Q: What does r²SCAN give for an In atom (bonded to 5 O; 3.09 Å from the defect) at interstitial H (charge +1; as a hydroxyl; nearest metals Zn at 2.4 Å, In at 2.6 Å, In at 2.9 Å, In at 3.1 Å and Ga at 3.2 Å) in a-InGaZnO₄ at a low density of 5.24 g/cm³ (remark: not checked against measurements; a learned potential made the glass; without the cell's charged background, about 0.2 eV higher per unit of positive charge; with the core hole its sign may differ)?
A: The initial-state In 1s binding energy relative to the average for indium in the defect-free film is -0.10 eV and the initial-state In 1s core-level binding energy shift relative to the same atom in the defect-free structure is 0.15 eV.